First-principles data

[r2SCAN meta-GGA] hexagonal GdCdTl (P6_3mc, hexagonal): average volume per atom = 25.9 Å³/atom
[r²SCAN+U] orthorhombic TlMn2F5 (Imm2, orthorhombic): maximum altermagnetic spin splitting = 0.14 eV, average altermagnetic (AM) splitting of opposite-spin bands = 0.025 eV, E(lowest non-altermagnetic order) − E(lowest altermagnetic order) = 5.9 meV per magnetic atom